{"compound": "Bi3SbTe6", "space_group": "R-3m", "system": "P_Te, chemically ordered alloy, 6c position with a first shell of 3 Bi at a mean radius of 3.07 Å", "method": "r2SCAN+rVV10", "Bader charge of the P atom (defect charge -1) [e]": -0.67}